Calculated properties

CaPd3V4O12 in R-3 by r2SCAN+U -> K/μ 2.17, longitudinal speed of sound 7.69 km s⁻¹, shear wave velocity 4.11 km s⁻¹, Debye sound velocity vD 4.59 km s⁻¹, Debye temperature (ΘD) 630 K, glass limit of κ_lat 1.9 W m⁻¹ K⁻¹
MgO4Ti2 in P1, #1 by r2SCAN+U -> K/μ 2.92, longitudinal speed of sound 7.88 km s⁻¹, shear wave velocity 3.82 km s⁻¹, Debye sound velocity vD 4.29 km s⁻¹, Debye temperature (ΘD) 572 K, glass limit of κ_lat 1.7 W m⁻¹ K⁻¹